Simulation summary

Compound & Case & Theory & Remark & Result \\
\hline
interstitial H near the Ge(111)/GeO$_{2}$ interface & depth of 1.2 Å in amorphous GeO$_{2}$ from interface 1, 1 O neighbor(s) in charge state +1, 1 O neighbor(s) in charge state -1 & TASK & one site in one model; the H stays a proton, with its electrons on the stack's own atoms; the same calculation in HSE06 missed its lab check & ε(+1/-1) − E$_{VBM}$, Ge 0.30 eV \\
interstitial O near the interface of HfO2 on Ge(001) & 5.9 Å into the amorphous HfO2 from interface 1, the upper (001) face of Ge against HfO2, bonded to 3 Hf + 1 O at charge 0, bonded to 3 Hf at charge -2 & TASK & one site in one model; one charge is only metastable; includes a wider rearrangement of the stack; the defect moves or rebonds away from this site; its depth differs with its charge; the same calculation in HSE06 missed its lab check & ε(0/-2) − E$_{VBM}$, Ge -0.57 eV; ε(-1/-2) − E$_{VBM}$, Ge -1.31 eV \\
substitutional Sb at the Ge dangling-bond position (2 Ge + 1 O back bonds) near Al$_{2}$O$_{3}$/Ge(001) & d = 0.8 Å into Ge, interface 1: upper Ge(001)/Al$_{2}$O$_{3}$ & HSE & one site in one model; this method missed its lab check & ε(0/-1) − E$_{VBM}$, Ge 0.58 eV \\